We ran r2SCAN meta-GGA on V5Pt (C2/m) and found that its density is 9.262 g/cm³, its mean distance to the nearest neighbour is 2.562 Å, its lattice constant a is 9.395 Å, its lattice constant b is 3.055 Å, its lattice constant c is 5.926 Å and its β of the conventional cell is 108.5 °. We ran LAK on Al₆CuCa (P4/mmm, #123) and found that its volume is 18.8 Å³/atom. When V₂TiC₂ (Immm, #71) is calculated with HSE06 hybrid DFT, the elastic Debye temperature is 808.4 K. When Nb₃Li₂NaO₆ (Cm, #8) is calculated with GAM, the lowest optical phonon at the zone centre (negative if imaginary) is 144.0 cm⁻¹. When Sr₂Ca₂SbBiO (I4mm, #107) (+1% uniaxial deformation along [001]) is calculated with r2SCAN meta-GGA, the computed smallest direct gap is 1.273 eV. We ran WC on ordered Cd₀.₇₅Zn₀.₂₅O (P4̄3m, #215) (ε_biax = +1% in the (110) plane, all other strains zero) and found that its energy relative to the unstrained cell is 2.510 meV/atom and its mean in-plane stress, positive in tension is 2.598 GPa. We ran r2SCANh on AuSr₂P (R3m, #160) and found that its computed band gap is 1.01 eV. When ordered In₀.₂₅Al₀.₇₅N (P3m1, #156) (+3% strain along the [0001] axis, no transverse cell relaxation) is calculated with HSE06 hybrid DFT, the computed smallest direct gap is 2.267 eV.